[rev-vdW-DF2] TiN adsorbed on N/Ti-terminated TiN(100): minimum adsorbate–surface Ti–N distance = 1.92 Å, nearest-neighbor distance from adsorbate Ti to surface Ti = 2.74 Å, minimum adsorbate–surface N–Ti distance = 1.89 Å, Ti–N bond length in the adsorbate = 1.73 Å